Simulation summary

Calculations on a C atom (in C8H12HfNO2; bonded to H, 2 C and Hf; one of 5 alike) of the adsorbed product of the step O-Hf(C5H5)(NMe2)2* + HCOOH → O-Hf(C5H5)(NMe2)(O2CH)* + HNMe2 (earlier: HfCp(NMe2)3 binds at O-H and loses NMe2 as HNMe2) on α-cristobalite SiO2(101) with 4.9 single silanols per nm² (coverage 0.61 per nm²) with r2SCAN on r2SCAN+rVV10 geometries (remark: the product may have lower forms) yield a C Bader charge (ground state) of -0.20 e, a q_Bader(C) with the core hole (hole charge included) of -1.26 e, a core-hole-induced increase in the adsorbate's Bader electron count (overestimates CT) of 0.09 and a range of initial-state C 1s core-level shifts among like atoms (max − min) of 0.09 eV.
Calculations on single Mn atom on free-standing pristine h-BN monolayer (adatom at its adsorption site, supercell with 72 sheet atoms) with HSE06+rVV10 on r2SCAN+rVV10 geometries yield an E_HOMO vs. vacuum level on the side with the atom of -4.64 eV and a LUMO energy relative to the vacuum level on the atom's side of -1.48 eV.
With r2SCAN+rVV10//rev-vdW-DF2, we obtain for the elementary step RuH₂(PF₃)₂* → RuH₂(PF₃)* + PF₃* on the Ru/Si-terminated (110) surface of RuSi in the CsCl structure type (remark: this method puts whole depositions too far uphill) a ΔEr (each adsorbed species calculated separately) of 0.01 eV.
Calculations on polar orthorhombic HfO₂ (space group Pca2_1) with 6.25% of the cations replaced by La and 3.12% by Mo (0 GPa, Hf₂₉La₂MoO₆₄ quasirandom supercell, single configuration, single domain, 1-axis on the long axis, 3-axis on the polarization vector as defined from cubic fluorite) with r2SCAN+rVV10 (remark: not checked against measurements) yield a stiffness coefficient C44 of 91 GPa, a stiffness coefficient C55 of 85 GPa and a stiffness coefficient C66 of 123 GPa.